Computed values

Formula; System; Method; Closest Al(ads)–Co(surf) contact [Å]; Shortest bond from adsorbate Al to surface Al [Å]; Closest N(ads)–Co(surf) contact [Å]; Length of the longest Al-C bond within the adsorbed species [Å]; Longest C-C bond length in the adsorbate [Å]; Length of the longest Al-N bond within the adsorbed species [Å]
Al(Me-amd)(C2H5) adsorbed on Al/Co-terminated CoAl(110); Me-amd: N,N'-dimethylacetamidinate; rev-vdW-DF2; 2.34; 2.95; 2.18; 2.44; 1.53; 2.03